crystal; space group; case; method; remark; result; measured
orthorhombic CaCu3O4; Cmmm; -; DFT-PBEsol; -; "density of electronic states g(E) within roughly 0.4 eV on either side of the Fermi level 0.349 states/eV per atom; spin polarization near the Fermi level 3.27 %; highest spin magnetic moment among all atomic sites 0.143 μ_B"; -
monoclinic TiCo3; C2/m; Ta substitutional on Ti (site 1 of 2), 1 in 9; vdW-DF2; doubtful: it includes the strain energy of another functional's geometry; substitution energy E_sub 0.18 eV; -
orthorhombic TaAlCo2Cu2; Imm2; -; DFT-HSE06; -; density of electronic states g(E) within roughly 0.4 eV on either side of the Fermi level 0.272 states/eV per atom; -
tetragonal KAuSe2; P4/mbm; neutral Au monovacancy, 32-atom cell; LAK; -; "theoretical widest band gap in the vicinity of the Fermi level 0.637 eV; theoretical occupied-unoccupied gap 0.000 eV"; -
orthorhombic ZrFe4SiGe; Cmmm; -; DFT (LDA); -; magnetization M 0.57 μB/atom; -
hexagonal PdNiSn(10-10) surface; P-62m; 12.2 Å film; DFT-PBEsol; -; theoretical energy band gap 0.00 eV; -
cubic NaAg3HfS4; P-43m; -; DFT-r2SCAN; -; a-axis lattice constant 6.108 Å; -
Mg2ScPd2; P-3m1; (10-10) surface, 11.7 Å film; DFT-HSE06; -; theoretical energy band gap 0.00 eV; -
tetragonal Sc5Co4Sn; P4/mmm; -; HSE12s; -; density of electronic states g(E) within roughly 0.2 eV on either side of the Fermi level 0.364 states/eV per atom; -
orthorhombic TaIr(001) surface; Pmma; 4.8 Å film; HSE12s; -; theoretical energy band gap 0.00 eV; -
rutile VO2(110) surface; -; 9.6 Å film; DFT-PBEsol; -; vacuum work function 5.33 eV; VO2 (P21/c): work function 4.81 eV
SrRuTeO6; P312; N substituting for O, 1 in 18; DFT-PBEsol; -; "total spin moment m_s of the cell 5 μ_B; highest spin magnetic moment among all atomic sites 1.275 μ_B"; -